Computed values

| Compound | Symmetry | System | Functional | Remark | Result |
|---|---|---|---|---|---|
| Sr2Bi2O7 | C2/m | - | HSE | - | calculated energy band gap 2.6 eV |
| Mg2GaAl2 | #10 | - | GGA-PBEsol | without LO-TO splitting | ω_max(Γ) 354 cm^-1 |
| TiCo4Pt | #216 | - | MACE-MPA-0 (machine-learned potential) | - | shear modulus (VRH average) 81.22 GPa; Hill Young's modulus E_H 215.2 GPa; elastic constant C11 302.4 GPa; elastic constant C12 156.2 GPa; elastic constant C44 87.16 GPa; Poisson's ratio from the Hill-averaged bulk and shear moduli 0.325 |
| MnCoNi2 | #47 | under biaxial strain of +1.5% in the (001) plane | MEAM (force field) | - | volume 12 A^3/atom |
| YCr2Si2 | I4/mmm | +2% biaxial strain in the (001) plane | GGA-PBEsol | - | strain component in the direction normal to (001) -1.250 % |
| Ga4AlAsP4 | #44 | - | GFN1-xTB (tight binding) | - | volume 22 A^3/atom |
| BaBi2HfO6 | #146 | [0001], [1-100] shear strain component = +1.5% | PET-MAD-S 1.6 (machine-learned potential) | - | E(ε) − E(0) 0.175 meV per atom; shear stress τ 0.254 GPa |
| ordered Hf0.5Zr0.5Fe2 | #216 | uniaxially strained by +2% along [001] | GAM | - | calculated energy band gap 0.0 eV |
| MoCr4Al | #216 | - | MGGAC | - | N(E) within ~0.2 eV of E_F 0.536 states/eV per atom |
| Ti2Co8Zn3InGa2 | I4/mmm | on the lattice of Ti2Rh8Zn3InGa2 | r²SCAN | - | N(E) within ~0.4 eV of E_F 0.578 states/eV per atom |
| RbMgCrBr6 | #149 | - | GGA-PBEsol | doubtful | harmonic mean of the directional hole effective masses 6.325 m_0 |
| La4SiSbSe2 | Imma | on the lattice of La4SiSbTe2 | GGA-PBEsol | - | N(E) within ~0.4 eV of E_F 0.427 states/eV per atom |